According to LDA + Kubo-Greenwood on PBEsol geometries, randomly distributed substitutional Cu on Ru sites in RuAl (space group Pm-3m, cubic) (24% of Ru sites, equivalent to 11.8 per 100 total lattice sites, no thermal vibrations, isotropic average) (remark: not checked against measurements) has a residual resistivity ρ0 of 56.4 μΩ cm and a residual resistivity per unit defect concentration of 4.8 μΩ cm per % of sites.
At the LDA + Kubo-Greenwood on PBEsol geometries level, vacancies created by randomly removing Mo atoms in Mo2N (space group I41/amd, tetragonal) (18% of Mo sites, equivalent to 12.0 per 100 total lattice sites, no thermal vibrations, isotropic average) (remark: not checked against measurements; the perfect host distorts too; even the perfect host changes shape in PBEsol, so it may not keep this structure) shows a residual resistivity ρ0 of 170 μΩ cm and a residual resistivity per unit defect concentration of 14 μΩ cm per % of sites.
According to r²SCAN + Kubo-Greenwood on PBEsol geometries, non-crystalline Ru45Ta30C25 (melt-and-quench structure, atoms held fixed) (remark: this method missed its lab check on glasses; a learned potential made the glass) has a residual resistivity ρ0 of 189 μΩ cm.
According to LDA + Kubo-Greenwood on PBEsol geometries, randomly distributed substitutional Al on Ru sites in Ru2Al3 (space group I4/mmm, tetragonal) (15% of Ru sites, equivalent to 6.0 per 100 total lattice sites, no thermal vibrations, isotropic average) (remark: not checked against measurements) has a residual resistivity ρ0 of 192 μΩ cm and a residual resistivity per unit defect concentration of 32 μΩ cm per % of sites.
At the r²SCAN + Kubo-Greenwood on PBEsol geometries level, vacancies created by randomly removing Al atoms in RhAl (space group Pm-3m, cubic) (24% of Al sites, equivalent to 11.8 per 100 total lattice sites, no thermal vibrations, isotropic average) (remark: not checked against measurements) shows a residual resistivity ρ0 of 35.6 μΩ cm and a residual resistivity per unit defect concentration of 3.0 μΩ cm per % of sites.
At the LDA + Kubo-Greenwood on PBEsol geometries level, randomly placed O atoms on N sites in ZrN (space group Fm-3m) (5.8 per 100 lattice sites, or 12% of the N sites, atoms at rest, averaged over directions) (remark: not checked against measurements) shows a residual resistivity ρ0 of 12.6 μΩ cm and a residual resistivity per unit defect concentration of 2.2 μΩ cm per % of sites.
At the PBEsol + Kubo-Greenwood level, non-crystalline W2N (melt-and-quench structure, atoms held fixed) (remark: the same calculation in r2SCAN missed its lab check on glasses; a learned potential made the glass) shows a residual resistivity ρ0 of 178 μΩ cm.
According to r²SCAN + Kubo-Greenwood on PBEsol geometries, vacancies created by randomly removing Ir atoms in IrAl (space group Pm-3m, cubic) (6% of Ir sites, equivalent to 2.8 per 100 total lattice sites, no thermal vibrations, isotropic average) (remark: not checked against measurements; over 15% unsure, as the sampled cells differ; the extrapolation to zero broadening is over 20% unsure; spin-orbit coupling, which is left out, would probably raise it) has a residual resistivity ρ0 of 25.1 μΩ cm and a residual resistivity per unit defect concentration of 8.9 μΩ cm per % of sites.
At the LDA + Kubo-Greenwood on PBEsol geometries level, vacancies created by randomly removing Al atoms in AuAl (space group P21/m, monoclinic) (12% of Al sites, equivalent to 6.0 per 100 total lattice sites, no thermal vibrations, isotropic average) (remark: not checked against measurements; the perfect host distorts too; a cell changed shape, which a film might not allow) shows a residual resistivity ρ0 of 42.2 μΩ cm and a residual resistivity per unit defect concentration of 7.0 μΩ cm per % of sites.
According to PBEsol + Kubo-Greenwood, vacancies created by randomly removing Al atoms in Al3Ti (space group I4/mmm, tetragonal) (D0_22 phase, defects on 4% of Al sites, or 3.1 per 100 total sites, no lattice vibrations, isotropic average) (remark: not checked against measurements) has a residual resistivity ρ0 of 67.1 μΩ cm and a residual resistivity per unit defect concentration of 21 μΩ cm per % of sites.
According to LDA + Kubo-Greenwood on PBEsol geometries, vacancies created by randomly removing Ni atoms in Ni2Al3 (space group P-3m1, trigonal) (8% of Ni sites, equivalent to 3.0 per 100 total lattice sites, no thermal vibrations, isotropic average) (remark: not checked against measurements) has a residual resistivity ρ0 of 19.5 μΩ cm and a residual resistivity per unit defect concentration of 6.5 μΩ cm per % of sites.
At the PBEsol + Kubo-Greenwood level, randomly placed interstitial O atoms in Cu (space group Fm-3m) (12.0 per 100 lattice sites, atoms at rest, averaged over directions) (remark: not checked against measurements) shows a residual resistivity ρ0 of 93.8 μΩ cm and a residual resistivity per unit defect concentration of 7.8 μΩ cm per % of sites.